Computed values

Task: estimate the DFT (PBEsol) result for Al5 Nb3 (Cmmm).
Answer: B0 142 GPa

Task: estimate the SCAN+rVV10 result for HfO2 (Pca21) (-1% biaxial strain in the (100) plane).
Answer: strain energy 3.625 meV per atom and direction-averaged in-plane stress σip (positive for tension) -4.877 GPa

Q: What does SCAN+rVV10 give for TaW3Mo4 (Pmmm)?
A: The formation enthalpy is -0.1 eV atom⁻¹.

Q: What does DFT (PBEsol) give for Fe1 Mn2 Ti3 (P4/mmm) (under biaxial strain of -3% in the (001) plane)?
A: The volume is 12 Å³ per atom.

Q: What does r2SCAN meta-GGA give for cubic perovskite CsTaO₃?
A: The calculated E_gap is 2.2 eV.

Task: estimate the PET-OMat-S+D3(BJ) (machine-learned potential) result for Cu2 Mn1 Se2 Si1 Te2 (Fmm2).
Answer: volume 24 Å³ per atom

Task: estimate the HSE12s result for Ba1 Se2 Te1 (P4mm).
Answer: calculated E_gap 0.0 eV

Q: What does DFT (PBEsol) give for Al1 As3 In5 N3 (P3m1)?
A: The B0 is 82 GPa.

Q: What does r2SCAN meta-GGA give for Al1 As4 Au1 Ga2 (I4̄2m)?
A: The mass per unit volume is 5.948 g/cm^3, the mean distance to the closest neighbouring atom is 2.458 angstrom, the cell parameter a is 5.575 angstrom, the lattice constant c is 11.91 angstrom and the average distance from the Au site to its 4 nearest neighbors is 2.520 angstrom.

Task: estimate the WC result for Cd1 Mg1 Te4 Zn2 (Amm2) (remark: doubtful: it includes the strain energy of another functional's geometry).
Answer: formation enthalpy -0.5 eV atom⁻¹

Q: What does SevenNet-l3i5 (machine-learned potential) give for TmBi2O4I (P4/mmm)?
A: The formation enthalpy is -2.0 eV atom⁻¹.

Q: What does HSE06+BSE give for Fr1 Na2 O4 Ta1 (I4̄2m)?
A: The Eb (lowest direct exciton) is 0.838 eV and the refractive index at 589 nm including excitonic effects is 1.804.

Task: estimate the DFT (PBEsol) result for Br6 Mg1 Sn1 (R3̄) (under biaxial strain of +1.5% in the (0001) plane) (remark: doubtful).
Answer: relative permittivity εr (electronic contribution, averaged over directions) 5.212 and long-wavelength refractive index n∞ averaged over polarisation directions 2.283

Task: estimate the DFT-LDA result for Hg1 Mg1 Se3 Zn1 (P3m1) (-3% equibiaxial strain in (112̄0), other strain components zero).
Answer: calculated smallest valence-to-conduction band gap at the same k-point 0.238 eV

Task: estimate the r2SCAN+rVV10 result for Cl1 Si2 (R3̄m).
Answer: volume 23 Å³ per atom

Task: estimate the TPSS result for F6 Hf1 Nb1 (Fm3̄m) (remark: doubtful: it includes the strain energy of another functional's geometry).
Answer: formation enthalpy -2.9 eV atom⁻¹